Simulation summary

At the DFT (LDA) level, antipolar Pbca-Hf$_{0.5}$Zr$_{0.5}$O$_{2}$ with 12.5% of the host cations replaced by titanium (zero external stress, random alloy modelled by one Hf$_{14}$Zr$_{14}$Ti$_{4}$O$_{64}$ SQS) (remark: not checked against measurements) shows a computed band gap (counting any defect levels) of 2.98 eV.
According to HSE06 on r²SCAN+rVV10 geometries, polar o-HfO$_{2}$ with 9.38% of the cations replaced by Ti (fully relaxed at zero stress, one Hf$_{29}$Ti$_{3}$O$_{64}$ special quasirandom structure, uniform switching path that exchanges the polar and spacer layers) has a computed band gap (at the transition state) of 5.14 eV.
According to HSE06 on r²SCAN+rVV10 geometries, wurtzite GaN co-doped with Ca (16.7% of cation sites) and Hf (16.7% of cation sites) (zero external stress, single Ga$_{32}$Ca$_{8}$Hf$_{8}$N$_{48}$ SQS cell, lowest-lying free (unconstrained) switching path found, 48-f.u. cell) has a computed band gap (at the transition state) of 2.78 eV.
At the HSE06 on r²SCAN+rVV10 geometries level, non-polar orthorhombic (Pbcn) Hf0.5Zr0.5O2 with Gd on 3.12% of the cation sites and Ta on 3.12% of the cation sites (stress-free, one quasi-random Hf15Zr15GdTaO64 cell) (remark: not checked against measurements; 4f levels left out) shows a computed band gap (counting any defect levels) of 5.88 eV.
According to DD-PBE0 on r²SCAN+rVV10 geometries, TiO$_{2}$ with a rutile-type crystal structure ((111) film, -1% epitaxial strain, C2/m structure) (remark: not checked against measurements) has a computed band gap of 3.01 eV.
At the DFT-PBEsol level, wurtzite ZnO with Na on 8.33% of the cation sites and In on 8.33% of the cation sites (stress-free, one quasi-random Zn40Na4In4O48 cell) (remark: the same calculation in HSE06 missed its lab check) shows a computed band gap (counting any defect levels) of 0.39 eV.
At the DFT (LDA) level, monoclinic (P21/c) ZrO2 with La on 12.5% of the cation sites and compensating vacancies on 3.12% of the O sites, with the dopants clustered on neighbouring sites (Zr$_{28}$La$_{4}$O$_{62}$ supercell, cell shape and volume relaxed to zero stress) (remark: not checked against measurements; a more distorted form of the stress-free monoclinic phase is lower) shows a computed band gap (counting any defect levels) of 3.69 eV.
At the DFT-HSE06 level, Ge-doped polar orthorhombic (Pca2_1) Hf$_{0.5}$Zr$_{0.5}$O$_{2}$ with Ge on 3.12% of the cation sites and uncompensated vacancies on 1.56% of the O sites (zero external stress, random alloy modelled by one Zr$_{16}$Hf$_{15}$GeO$_{63}$ SQS) (remark: not checked against measurements) shows a computed band gap (counting any defect levels) of 3.89 eV.
According to HSE06 on r²SCAN+rVV10 geometries, the polar Pca2₁ phase of ZrO$_{2}$ with 6.25 cat.% Er and compensating vacancies on 1.56% of O sites ((111) film, biaxial strain ε = 0%, one quasi-random cation arrangement in a Zr$_{30}$Er$_{2}$O$_{63}$ cell) (remark: not checked against measurements; 4f levels left out) has a computed band gap (counting any defect levels) of 4.83 eV.
At the DFT-r2SCAN level, HfO$_{2}$ in the orthorhombic Pbcn structure with 3.12% Al and 3.12% Nb substitution on the cation sublattice (zero external stress, random alloy modelled by one Hf$_{30}$AlNbO$_{64}$ SQS) (remark: not checked against measurements) shows a computed band gap (counting any defect levels) of 3.96 eV.
According to HSE06 on r²SCAN+rVV10 geometries, Sc-doped wurtzite GaN with Sc on 8.33% of cation sites (film orientation (0001), biaxial strain +2%, one Ga$_{44}$Sc$_{4}$N$_{48}$ SQS, switching path: uniform, via layered hexagonal) has a computed band gap (at the transition state) of 2.97 eV.
According to DFT-HSE06, Pca2_1 Hf$_{0.5}$Zr$_{0.5}$O$_{2}$:(Al,Y) with 3.12% Al and 3.12% Y on the cation sublattice and 1.56% charge-compensating V_O on the O sublattice (zero external stress, random alloy modelled by one Hf$_{15}$Zr$_{15}$AlYO$_{63}$ SQS) (remark: not checked against measurements) has a computed band gap (counting any defect levels) of 5.37 eV.
According to r²SCAN+rVV10, wurtzite AlN co-doped with Ca (8.33% of cation sites) and Ti (8.33% of cation sites) ((0001) film, biaxial strain ε = -3%, one quasi-random cation arrangement in an Al$_{40}$Ca$_{4}$Ti$_{4}$N$_{48}$ cell) (remark: the same calculation in HSE06 missed its lab check) has a computed band gap (counting any defect levels) of 1.96 eV.
At the DFT-r2SCAN level, Al$_{0.75}$Sc$_{0.25}$N in the flat-layer P6_3/mmc-type hexagonal structure (planarity imposed), 8.33% of cation sites occupied by Y (zero external stress, random alloy modelled by one Al$_{32}$Sc$_{12}$Y$_{4}$N$_{48}$ SQS) (remark: the same calculation in HSE06 missed its lab check) shows a computed band gap (counting any defect levels) of 2.00 eV.
According to HSE06 on r²SCAN+rVV10 geometries, a bilayer of MoSSe (Se-Mo-S from the bottom) on MoSSe (S-Mo-Se from the bottom) in AbA BcB stacking (sites lettered from the bottom, anions in capitals) (remark: not checked against measurements) has a computed band gap of 1.87 eV.
According to DD-PBE0 on r²SCAN+rVV10 geometries, Ruddlesden-Popper Sr3Ti2O7 ((001) film at +0.5% biaxial strain, space group I4/mmm) (remark: not checked against measurements) has a computed band gap of 3.57 eV.
According to HSE06 on r²SCAN+rVV10 geometries, a rutile cell of 8 TiO$_{2}$ formula units in which germanium replaces 5 of the titanium atoms (one quasi-random cell, stress-free, space group Immm) (remark: not checked against measurements) has a computed band gap of 3.42 eV.
At the r²SCAN+rVV10 level, wurtzite Al$_{0.75}$Sc$_{0.25}$N co-doped with Zn (8.33% of cation sites) and Si (8.33% of cation sites) (zero external stress, random alloy modelled by one Al$_{28}$Sc$_{12}$Si$_{4}$Zn$_{4}$N$_{48}$ SQS) (remark: the same calculation in HSE06 missed its lab check) shows a computed band gap (counting any defect levels) of 2.82 eV.
At the HSE06 on r²SCAN+rVV10 geometries level, vacancy-compensated Ti-doped Zn$_{0.67}$Mg$_{0.33}$O in the layered hexagonal phase, kept flat, with 2.08% Ti and 2.08% vacancies per cation site (zero external stress, random alloy modelled by one Zn$_{30}$Mg$_{16}$TiO$_{48}$ SQS) (remark: this method missed its lab check) shows a computed band gap (counting any defect levels) of 3.14 eV.
According to DFT-PBEsol, polar orthorhombic (Pca21) Hf0.5Zr0.5O2 (clamped to the polar phase's (111) plane at 0% biaxial strain, in its own lowest orientation, one quasi-random Hf16Zr16O64 cell) (remark: not checked against measurements) has a computed band gap of 4.03 eV.
At the DFT-r2SCAN level, polar orthorhombic (Pca21) Hf0.5Zr0.5O2 with Ti on 6.25% of the cation sites ((111) film at -2% biaxial strain, one quasi-random Hf15Zr15Ti2O64 cell) (remark: not checked against measurements) shows a computed band gap (counting any defect levels) of 3.45 eV.
According to HSE06 on r²SCAN+rVV10 geometries, ZnO in the flat-layer P6_3/mmc-type hexagonal structure (planarity imposed), 25% of cation sites occupied by Sr (zero external stress, random alloy modelled by one Zn$_{36}$Sr$_{12}$O$_{48}$ SQS) (remark: this method missed its lab check) has a computed band gap (counting any defect levels) of 2.96 eV.
At the DFT-HSE06 level, monoclinic (P21/c) Hf0.25Zr0.75O2 (stress-free, one quasi-random Zr24Hf8O64 cell) shows a computed band gap of 5.36 eV.
According to HSE06 on r²SCAN+rVV10 geometries, the 180° domain wall on (100) in polar orthorhombic (Pca21) Hf0.5Zr0.5O2 (with the tetragonal pattern kept and the polar layers shifted by half a cell, cations ordered in planes that alternate along c, at -3% biaxial strain across the polar axis) (remark: not checked against measurements) has a computed band gap (of a single domain, on the supercell's k-mesh) of 5.61 eV, a computed band gap (with the walls, on the supercell's k-mesh) of 5.57 eV, a ΔE$_{VBM}$ relative to a single domain of 0.04 eV and a conduction-band edge shift relative to a single domain of 0.00 eV.
At the DFT-r2SCAN level, Al$_{0.67}$Sc$_{0.33}$N in the flat-layer P6_3/mmc-type hexagonal structure (planarity imposed), 8.33% of cation sites occupied by Y (epitaxially strained to the (0001) plane of the wurtzite phase at -1% biaxial strain, single Al$_{28}$Sc$_{16}$Y$_{4}$N$_{48}$ SQS) (remark: the same calculation in HSE06 missed its lab check) shows a computed band gap (counting any defect levels) of 1.54 eV.
According to HSE06 on r²SCAN+rVV10 geometries, antipolar Pbca-HfO$_{2}$ with 6.25% of the host cations replaced by tin (zero external stress, random alloy modelled by one Hf$_{30}$Sn$_{2}$O$_{64}$ SQS) (remark: not checked against measurements) has a computed band gap (counting any defect levels) of 5.65 eV.
At the HSE06 on r²SCAN+rVV10 geometries level, Pca2_1 Hf$_{0.5}$Zr$_{0.5}$O$_{2}$:(Gd,Ti) with 6.25% Gd and 3.12% Ti on the cation sublattice and 1.56% charge-compensating V_O on the O sublattice (zero external stress, random alloy modelled by one Zr$_{15}$Hf$_{14}$Gd$_{2}$TiO$_{63}$ SQS) (remark: not checked against measurements; 4f levels left out) shows a computed band gap (counting any defect levels) of 4.38 eV.
According to DD-PBE0 on r²SCAN+rVV10 geometries, germanium oxide in #141 has a computed band gap of 5.30 eV. Experiment gives GeO2 (amorphous) an optical gap of 5.6 eV (absorption edge, fused glass).
At the HSE06 on r²SCAN+rVV10 geometries level, a bilayer of α-In2Se3-type Ga2Se3 (fourfold side down) in AbBcA BcCaB stacking (stacking notation starts at the bottom, capitals mark anions) (remark: not checked against measurements) shows a computed band gap of 0.60 eV.
According to DFT-r2SCAN, Ce-doped monoclinic HfO$_{2}$ (P21/c) with 6.25% of cation sites substituted (epitaxial constraint: polar phase (001), biaxial strain +2%, orientation of lowest energy for this phase, 1 SQS, Hf$_{30}$Ce$_{2}$O$_{64}$) (remark: not checked against measurements) has a computed band gap (counting any defect levels) of 2.41 eV.
At the HSE06 on r²SCAN+rVV10 geometries level, Ge-doped polar orthorhombic (Pca2_1) ZrO$_{2}$ with Ge on 3.12% of the cation sites and uncompensated vacancies on 3.12% of the O sites (zero stress, one Zr$_{31}$GeO$_{62}$ SQS supercell, coherent switching, oxygen moving across the cation planes, Pbcm pathway) shows a computed band gap (at the transition state) of 2.93 eV.
At the DFT (LDA) level, perovskite SrZrO3 with 2 Ba for Sr in 8 formula units (one quasi-random cell, stress-free, space group P21/m) (remark: not checked against measurements) shows a computed band gap of 3.60 eV.